r2SCAN+rVV10 predicts that R-3m LaCuO2(01-12) on Pmn21 Cu2ZnSiS4(010) has an ideal work of separation (W_sep) of 0.90 J m-2, a shortest interatomic distance across the interface of 2.03 Å and an interfacial dipole energy of -1.17 eV.

r2SCAN with HSE06 band edges gives a TaN/O-terminated diamond (110) Schottky junction (remark: this method failed its lab check) an electron injection barrier of 3.19 eV and a hole injection barrier of 2.10 eV.